First-principles data

tetragonal CdSiN2 [I-42d], +1.2% biaxial strain parallel to (001) / hybrid DFT (HSE06) / lowest zone-centre optic mode frequency (negative when imaginary) 127.1 cm⁻¹
Zr4CoPd [P4/mmm] / DFT (PBEsol) / lowest zone-centre optic mode frequency (negative when imaginary) 64.65 cm⁻¹
CuAlTe2 [I-42d], +3% biaxial strain in the (100) plane, other dimensions held / hybrid DFT (HSE06) / lowest zone-centre optic mode frequency (negative when imaginary) 60.84 cm⁻¹
orthorhombic Ca2CuO3 [Immm], -3% axial strain along [100] at fixed cross-section / DFT (r2SCAN) / lowest zone-centre optic mode frequency (negative when imaginary) 164.4 cm⁻¹
MgSnP2O8 [C2/m], -1.5% biaxial strain in the (100) plane, other dimensions held / DFT (PBEsol) / lowest zone-centre optic mode frequency (negative when imaginary) 148.7 cm⁻¹ / average electronic part of the relative permittivity 3.116 / zero-frequency electronic refractive index (directional average) 1.765
CdTiWO6 [P312] / DFT (r2SCAN) / lowest zone-centre optic mode frequency (negative when imaginary) -109.3 cm⁻¹
Ru2Al3 [I4/mmm], +1% uniaxial strain along [100] / DFT (r2SCAN) / lowest zone-centre optic mode frequency (negative when imaginary) 146.6 cm⁻¹
rhombohedral ordered In0.8Ga0.2Sb [R3m] / PET-MAD-S 1.6 (machine-learned potential) / lowest zone-centre optic mode frequency (negative when imaginary) 28.04 cm⁻¹ / Tr(κL)/3 at 300 K 11.90 W m⁻¹ K⁻¹ / phonon thermal conductivity κph in the plane normal to c at 300 K 12.61 W m⁻¹ K⁻¹ / κL,c(300 K) 10.48 W m⁻¹ K⁻¹ / direction-averaged lattice contribution to the thermal conductivity at 300 K with every element isotopically pure 11.98 W m⁻¹ K⁻¹
tetragonal Zr4Zn3In [P4/mmm] / hybrid DFT (HSE06) / lowest zone-centre optic mode frequency (negative when imaginary) 105.4 cm⁻¹
tetragonal CuAuSn [I4/mmm], +1.5% strain applied along the [110] axis / MACE-MPA-0 (machine-learned potential) / lowest zone-centre optic mode frequency (negative when imaginary) 18.37 cm⁻¹
rhombohedral Cd2NH [R-3m] / DFT (LDA) / lowest zone-centre optic mode frequency (negative when imaginary) -551.8 cm⁻¹
rhombohedral Lu2SnSe [R-3m] / PET-OMat-S (machine-learned potential) / lowest zone-centre optic mode frequency (negative when imaginary) 80.09 cm⁻¹